DFT results

| Formula | Symmetry | Case | Theory | Remark | Result |
|---|---|---|---|---|---|
| CaPt2Al2 | I4/mmm, tetragonal | (103)-oriented surface, terminated by Al over Pt | DFT-r2SCAN | - | γ_surf 1.19 J/m2 |
| AgBS2 | R3c, rhombohedral | neutral silver vacancy, Ag-rich limit | DFT-r2SCAN | - | ΔE_f without atomic relaxation 1.09 eV |
| Ga2SiTe | I-42d | (001) surface, ending in half a plane of Ga over SiTe, from the bulk band edges | r2SCAN+rVV10 | - | conduction band minimum below the vacuum level 3.70 eV |
| Zr6FeGa2 | P-62m | (0001) surface, ending in Zr3Ga2 over Zr3Fe | DFT-r2SCAN | - | workfunction 3.42 eV |
| trirutile-type magnesium ditantalate | - | hydrogen interstitial | r2SCAN with HSE06 band edges | - | number of unpaired electrons per defect of charge +1 0.00; number of unpaired electrons per defect of charge 0 1; number of unpaired electrons per defect of charge -1 0.00 |
| BaNiSi2 | Pmmn, orthorhombic | (010)-oriented surface, terminated by Si over BaNi | DFT-r2SCAN | - | vertical relaxation of surface silicon (negative towards the centre of the slab) -0.24 Å |
| La6Sn2Si | Amm2, orthorhombic | (011)-oriented surface, terminated by La over Sn | DFT-r2SCAN | - | workfunction 3.00 eV |
| SrPdF4 | I4/mcm, tetragonal | (112)-oriented surface, terminated by F over 2 F, from the bulk band edges | DFT-r2SCAN | - | conduction band minimum below the vacuum level 4.43 eV |
| SrMgB2O5 | P2_1/c, monoclinic | (001)-oriented surface, terminated by O over Sr, from the bulk band edges | DFT-HSE06 | - | ionization energy 7.00 eV |
| high-pressure clinoenstatite (magnesium metasilicate) | - | native silicon interstitial, growth conditions most conducive to defect formation | r2SCAN with HSE06 band edges | - | defect formation energy ΔH_D,q (q = -2, E_F = E_V) 18.87 eV |
| (CuxAu1−x)2O (x = 0.9375) | Pn-3m, cubic | chemically disordered alloy | DFT-r2SCAN | - | heat of formation -0.46 eV per atom |
| GaxB1−xP (x = 0.967) | P6_3mc, hexagonal | chemically disordered alloy | DFT-HSE06 | - | band gap from the valence band maximum to the conduction band edge at M 2.17 eV; energy gap E_g from the VBM to the CB valley at k ≈ (0.45, 0, 0.33) 2.19 eV |
| BaCoO2 | P3121 | (10-10) surface, ending in half a plane of CoO over CoO and, on the other side, ending in half a plane of CoO over Ba | r2SCAN+U | - | averaged surface energy E_surf 0.98 J/m2; unoccupied surface-state position below the conduction band edge 0.64 eV; mean direction-averaged surface stress (tensile positive) -0.2 N/m |
| m-hafnium(IV) oxide | - | magnesium substitutional on hafnium paired with a silicon substitutional on hafnium | DFT-r2SCAN | the host may rearrange around Mg_Hf–Si_Hf(0) | pairing energy (positive = bound) for (Mg(Hf)-Si(Hf))[0] formed from Mg(Hf)[0] + Si(Hf)[0] 1.23 eV |
| B4 zinc monoxide | - | indium substitutional on zinc paired with a tin substitutional on zinc | DFT-HSE06 | - | pairing energy (positive = bound) for Fermi energy at the valence band edge -0.87 eV; pairing energy (positive = bound) for Fermi energy at mid-gap -0.87 eV; pairing energy (positive = bound) for Fermi energy at the conduction band edge 0.07 eV; pairing energy (positive = bound) for neutral pair from neutral constituents 0.07 eV |
| YFe2O4 | R-3m, rhombohedral | (01-15)-oriented surface, terminated by Fe over O, O and Y | DFT-r2SCAN | - | vertical relaxation of surface iron (negative towards the centre of the slab) -0.74 Å |
| CsUVO6 | P21/c | (001) surface, ending in O over O and U, from the bulk band edges | DFT-HSE06 | - | ionization energy 7.10 eV |
| Na3Tm2InSe6 | C2/m, monoclinic | indium vacancy | r2SCAN+rVV10 with HSE06 band edges | further charges may be stable; 4f levels left out | ε(2−/3−) − E_v 1.23 eV; E_c − ε(2−/3−) 0.98 eV |
| calcium indium sulfide (CaIn2S4) | Cccm, orthorhombic | indium-on-sulfur antisite defect, position 8l, fractional coordinates 0.21, 0.93, 0, optimal growth conditions for incorporating the defect | r2SCAN with HSE06 band edges | further charges may be stable | defect formation energy ΔH_D,q (q = -3, E_F = E_V) 11.15 eV |
| NbS3-I | P-1 | Cl on S's site, site 2i at 0.04 0.13 0.84, in the growth that favours it most | r2SCAN+rVV10 with HSE06 band edges | - | midgap formation energy 1.16 eV |
| CuAlTeSe | I-42d, tetragonal | chemically disordered alloy | r2SCAN+rVV10 | - | average Cu–Te nearest-neighbor distance 2.55 Å; average Cu–Se nearest-neighbor distance 2.43 Å; average Al–Te nearest-neighbor distance 2.61 Å; average Al–Se nearest-neighbor distance 2.43 Å |
| MgZn2-type TiZn2 | - | (10-10)-oriented surface, terminated by a half layer of Zn over 2 Zn and Ti2Zn | DFT-r2SCAN | - | m_loc of the uppermost Ti sites 1.14 μB |
| Sc4PdAg3 | P4/mmm | Ag and Pd on each other's sites, charge: 0 | DFT-r2SCAN | - | energy cost of swapping two nearby atoms 0.00 eV |
| Rh2FeSn | I4/mmm, tetragonal | (001)-oriented surface, terminated by a half layer of FeSn over 2 Rh | DFT-r2SCAN | - | mean in-plane tensile surface stress 0.5 N/m |